[DFT (r2SCAN)] RuRhTe4 in P21/c, (001) surface, 12.8 Å film: mean density of states in a window of roughly ±0.2 eV centred on E_F = 0.443 states/eV per atom
[r2SCAN+D3(BJ)] Mo2WZrS6Te2 in #8: mean atomic volume = 21 Å^3/atom
[SG4] ordered Hf0.6Zr0.4C in #139, neutral H in an interstitial position, 50-atom supercell, referenced to the pure elements (remark: doubtful: it includes the strain energy of another functional's geometry): formation energy E_f = 0.5 eV
[DFT (PBEsol)] tetragonal BaO2 in I4/mmm, Sc substituting for Ba, 8.33% Sc: net magnetic moment of the simulation cell (spin only) = 1 μB, maximum atom-resolved spin moment = 0.542 μB
[DFT (r2SCAN)] LiLa2FeO6 in R-3, neutral Fe vacancy, 40-atom cell, from the pure elements (remark: not the ground state): formation energy E_f = 10.6 eV
[DFT (LDA)] HfZr2NbZn8 in Cm, neutral Zr vacancy (next to 1 Hf, 12 Zn and 3 Zr), 36-atom cell: mean density of states in a window of roughly ±0.4 eV centred on E_F = 0.820 states/eV per atom
[DFT (r2SCAN)] ordered Ba0.8Sr0.2Zn in #123: cell length a = 4.024 Å, unit-cell edge length c = 20.34 Å, volumetric mass density = 4.859 g/cm3, mean NN distance = 3.482 Å, shortest interatomic distance = 3.399 Å
[hybrid DFT (HSE06)] BaPdIn in C2/m, (001) surface, 22.8 Å film: mean density of states in a window of roughly ±0.2 eV centred on E_F = 0.548 states/eV per atom
[DFT (r2SCAN)] BaMgIn3(100) in #119, 7.2-Å-thick slab: mean density of states in a window of roughly ±0.2 eV centred on E_F = 0.778 states/eV per atom
[DFT (LDA)] Ca2IrInN in #123, Pt replacing Ir, 1 of 6 replaced: mean density of states in a window of roughly ±0.4 eV centred on E_F = 0.471 states/eV per atom
[DFT (PBEsol)] LaAu2GaSi(100) in #129, 8.7-Å-thick slab: mean density of states in a window of roughly ±0.2 eV centred on E_F = 0.602 states/eV per atom
[DFT (r2SCAN)] CaScZnGa, (110)-oriented film, ≈7 Å thick, Ca → Mg substitution at the outermost Ca sites: mean density of states in a window of roughly ±0.2 eV centred on E_F = 0.544 states/eV per atom
[r2SCAN+D3(BJ)] ordered InSe0.5S0.5 in #156: cell length a = 3.948 Å, unit-cell edge length c = 24.84 Å
[DFT (r2SCAN)] BiGaO3 in #54, Zn replacing Bi, 1 of 8 replaced: cell length a = 5.395 Å, cell length b = 5.114 Å, unit-cell edge length c = 9.916 Å, avg. dopant–NN distance (4 neighbors) = 2.048 Å, volumetric strain based on volume per atom = -1.743 %
[r2SCANh] FrAgGeF6 in #149, neutral native Ag interstitial, 27-atom simulation cell: calculated largest spacing between adjacent energy levels near the Fermi level = 2.200 eV, calculated electronic gap between occupied and empty levels = 0.775 eV, net magnetic moment of the simulation cell (spin only) = 0.998 μB, maximum atom-resolved spin moment = 0.314 μB
[optB86b-vdW] Ti3WRu2(110) in #123, 8.7-Å-thick slab (remark: doubtful: it includes the strain energy of another functional's geometry): surface energy per unit area = 2.9 J m⁻²